Simulation summary

HfZn$_{2}$O$_{4}$ (Cmmm) was studied in r2SCAN meta-GGA, where its lowest optical phonon at the zone centre (negative if imaginary) equals 72.12 cm⁻¹.
Within DFT (PBEsol), AlB$_{2}$PAs$_{2}$ (Imm2) is found to have a volume of 15.7 Å³/atom.
Al$_{2}$IrW$_{3}$Ta$_{2}$ (P4mm) was studied in DFT (PBEsol), where its lowest optical phonon at the zone centre (negative if imaginary) equals 60.59 cm⁻¹.
Within mBEEF, LuSc2AlO6 (R3) (remark: doubtful: the cell isn't fully relaxed) is found to have a calculated band gap of 4.99 eV.
Within DFT (PBEsol), Ti$_{4}$Sc$_{4}$Si$_{3}$Ge (I4mm) is found to have a density of states within about 0.4 eV of the Fermi level of 0.913 states/eV per atom, a highest zone-centre vibration of the computed cell of 338.6 cm⁻¹ and an energy of mixing from ScTiSi and ScTiGe in the P4/nmm structure of -0.114 meV/atom.
PtSnS$_{2}$Se$_{2}$ (P$\bar{3}$m1) was studied in rVV10, where its density of states within about 0.2 eV of the Fermi level equals 0.151 states/eV per atom, its shear modulus (Hill average) equals 21.33 GPa, its Young's modulus (Hill average) equals 55.01 GPa, its elastic constant C11 equals 127.0 GPa, its elastic constant C12 equals 46.50 GPa and its elastic constant C13 equals 29.24 GPa.
Within r2SCAN meta-GGA, V$_{4}$Ta$_{2}$ZrHfGe$_{4}$ (I4mm) is found to have a lowest optical phonon at the zone centre (negative if imaginary) of 83.16 cm⁻¹.
Cu$_{6}$LiGe (P$\bar{6}$m2) was studied in MACE-MPA-0 (machine-learned potential), where its bulk modulus equals 106 GPa.
ZnRuBa$_{2}$O$_{6}$ (Fm$\bar{3}$m) (+2% uniaxial strain along [111]) was studied in PBEsol+SOC (remark: not the ground state), where its density of states within about 0.2 eV of the Fermi level equals 0.524 states/eV per atom, its largest spin moment on one atom equals 1.185 μB and its largest orbital moment on one atom, in size equals 0.061 μB.
Within r2SCAN meta-GGA, GaNaSSe (I2$_{1}$2$_{1}$2$_{1}$) is found to have a density of 3.458 g/cm³, a mean distance to the nearest neighbour of 2.441 Å, a lattice constant a of 6.394 Å, a lattice constant b of 6.545 Å, a lattice constant c of 9.353 Å and a mean distance from the Na site to its 4 nearest neighbours of 2.839 Å.
Al$_{2}$BP$_{2}$As (P3m1) was studied in DFT (PBEsol) (remark: doubtful), where its static dielectric constant equals 11.2.
Zr$_{2}$Hf$_{4}$Mg$_{3}$ (P$\bar{1}$) (at 4 GPa) was studied in PET-MAD-S 1.6 (machine-learned potential), where its volume equals 21.6 Å³/atom.
Zn$_{2}$CdBeTe$_{4}$ (P$\bar{4}$m2) was studied in HSE06 hybrid DFT, where its calculated band gap equals 2.26 eV.
Within r2SCAN meta-GGA, Sc$_{2}$TeSe (P$\bar{6}$m2) (+4.5% uniaxial strain along [0001]) is found to have a volume of 23.3 Å³/atom.
Within HSE12, SrBaCu2As2 (P-3m1) is found to have a volume of 23.9 Å³/atom.
Within DFT (PBEsol), Zr4CoPd (P4/mmm) is found to have a magnetic moment of 0.07 μB/atom.
Within LAK, stannous telluride (P3m1) is found to have a density of states within about 0.2 eV of the Fermi level of 0.098 states/eV per atom.
Within DFT (PBEsol), ZnHg4Se5 (I-4m2) (remark: doubtful) is found to have a mean lattice thermal conductivity at 300 K of 1.046 W/(m K), a lattice thermal conductivity across the c axis at 300 K of 1.158 W/(m K) and a mean lattice thermal conductivity at 300 K with a single isotope of each element of 1.051 W/(m K).
Within CHGNet 0.3.0 (machine-learned potential), Al$_{4}$GaInPd$_{4}$ (C2/m) (-1% uniaxial strain along [001]) (remark: doubtful: it relaxed to a cell whose proportions differ from the given one's by over 8%) is found to have a volume of 17.3 Å³/atom.
Within r2SCAN+D3(BJ)-ATM, BiTeF (P6$_{3}$mc) is found to have a lowest optical phonon at the zone centre (negative if imaginary) of 10.82 cm⁻¹, a mean electronic relative permittivity of 8.389 and a long-wavelength refractive index (mean over directions) of 2.896.
zinc dioxide (Pa$\bar{3}$) (-0.5% biaxial strain in the (110) plane) was studied in r2SCAN meta-GGA, where its static dielectric constant equals 9.8.
Within r2SCAN meta-GGA, ZnCuRhHf (I$\bar{4}$m2) is found to have a density of 11.49 g/cm³, a mean distance to the nearest neighbour of 2.735 Å, a lattice constant a of 3.970 Å, a lattice constant c of 7.524 Å and a mean distance from the Cu site to its 12 nearest neighbours of 2.759 Å.
Within r2SCAN meta-GGA, Fe$_{5}$Ge (P$\bar{3}$m1) is found to have a lowest optical phonon at the zone centre (negative if imaginary) of 130.5 cm⁻¹.
L10 CuAu (P4/mmm) (-2% uniaxial strain along [100]) was studied in EAM (force field), where its energy relative to the unstrained cell equals 2.644 meV/atom and its uniaxial stress, positive in tension equals -3.057 GPa.
IBr (P21/c) (at 3 GPa) was studied in rVV10, where its volume equals 31.9 Å³/atom.
Within TM, PdCs$_{2}$H$_{2}$ (I4/mmm) is found to have an electron effective mass of 0.37 m_e.
Al$_{2}$BP$_{3}$ (P3m1) (at 1.5 GPa) was studied in HSE06 hybrid DFT, where its calculated smallest direct gap equals 2.171 eV.
Within r2SCAN meta-GGA, Zn$_{4}$YCa (Immm) is found to have a lattice constant a of 4.426 Å, a lattice constant b of 7.276 Å, a lattice constant c of 7.659 Å, a density of 5.259 g/cm³ and a mean distance to the nearest neighbour of 2.732 Å.
Na$_{2}$H$_{2}$ClF$_{3}$ (Pm) (+4.5% biaxial strain in the (001) plane) was studied in HSE06 hybrid DFT, where its calculated smallest direct gap equals 6.269 eV, its energy relative to the unstrained cell equals 6.386 meV/atom and its mean in-plane stress, positive in tension equals 1.401 GPa.
Within PET-OMat-S (machine-learned potential), AuNa$_{3}$Te$_{2}$ (R$\bar{3}$c) is found to have a shear modulus (Hill average) of 8.34 GPa, a Young's modulus (Hill average) of 21.78 GPa, an elastic constant C11 of 27.83 GPa, an elastic constant C12 of 13.27 GPa, an elastic constant C13 of 9.07 GPa and an elastic constant C33 of 54.18 GPa.
Bi$_{2}$InSc$_{3}$O$_{4}$ (Amm2) was studied in DFT-LDA, where its density of states within about 0.4 eV of the Fermi level equals 0.146 states/eV per atom.
IrNiRu$_{2}$Sr$_{2}$As$_{4}$ (C222) (-1.2% biaxial strain in the (010) plane) was studied in PET-OMat-S (machine-learned potential) (remark: without LO-TO splitting), where its highest zone-center phonon equals 271 cm-1.